Ta(NH2)I4* → Ta(NH2)I3* + I* on the N-terminated ε-TaN(10-11) surface by rev-vdW-DF2 -> rigid-slab imaginary frequency at the first-order saddle point, given as a positive number 40 1/cm, zero-point energy correction to the forward activation energy 0.00 eV
the reaction MoCp(CO)(NO)* → MoCp(CO)* + NO* on Mo(321) by rev-vdW-DF2 -> rigid-slab imaginary frequency at the first-order saddle point, given as a positive number 59 1/cm, q_ads(TS), net Bader charge -2.31 e
IrO(CH2CHCHCH2)(ads) → Ir(CH2CHCHCH2)(ads) + O(ads) on the Ir(211) surface by rev-vdW-DF2 -> rigid-slab imaginary frequency at the first-order saddle point, given as a positive number 256 1/cm, q_ads(TS), net Bader charge -0.61 e